First-principles data

delta-Al3Ni2, [11-20] axis strained uniaxially by -1% by DFT (r2SCAN) (remark: without LO-TO splitting) => highest-frequency Γ mode without LO–TO splitting 389 1/cm
Nb2MnVPt4 (Cmmm) by DFT (PBEsol) => longitudinal wave velocity of the polycrystalline aggregate 5.292 km s⁻¹, polycrystalline transverse sound velocity 2.928 km s⁻¹, Debye temperature from elastic constants 395.9 K